At the PBE0 level, ZnMg2O3 [#194] shows a calculated E_g (direct) of 5.057 eV.
According to r2SCAN, a freestanding sheet of SnHfS2Se2 (+3% uniaxial strain in its plane, at right angles to a shortest lattice vector) (remark: doubtful) has a work function Φ of 6.11 eV.
At the r²SCAN+rVV10 level, CsRbLi4Br6 [C2/m] shows a calculated band gap of 4.79 eV.
At the PBE level, SnSi2O6 [#5] (-1.5% uniaxial strain along [100], other dimensions held) shows a strain energy of 0.833 meV atom⁻¹ and an axial stress under uniaxial loading (tensile positive) of -0.804 GPa.
According to PET-OMAD-S (machine-learned potential), Y2ScGaN4 [P4mm] has a lowest zone-center optical phonon frequency (negative if imaginary) of -214.1 cm⁻¹.
At the PW91 level, Sc5In2N7 [#119] shows a formation energy of -1.38 eV atom⁻¹.
According to PBE, ordered Ga0.5Al0.5P [#156] (-1.5% uniaxial strain along [11-20]) (remark: without LO-TO splitting) has a highest-frequency Γ mode without LO–TO splitting of 438 cm⁻¹.
According to PBEsol, PdTi3Si4 [#6] has an atomic volume of 14.5 Å3/atom.
According to PBEsol, Pt (platinum) has a N(E_F) of 2.075 states/eV per atom and a ⟨v_F⟩ of 3.919 10⁵ m/s.
According to LDA, AlSn3 [#123] (remark: doubtful: it relaxed to a cell whose proportions differ from the given one's by over 8%) has a lowest zone-center optical phonon frequency (negative if imaginary) of 18.64 cm⁻¹.
At the PET-OMat-S (machine-learned potential) level, Al2RhLi [#225] shows a G_VRH of 51.00 GPa, a Hill-averaged Young's modulus of 133.8 GPa, an elastic stiffness coefficient c11 of 143.9 GPa, an elastic stiffness coefficient c12 of 105.5 GPa, an elastic stiffness coefficient c44 of 95.71 GPa and a Poisson's ratio (Voigt–Reuss–Hill average) of 0.311.
At the PBEsol level, GaB3N2P2 [P3m1] shows a hole conductivity effective mass (directional harmonic mean) of 0.387 m_e.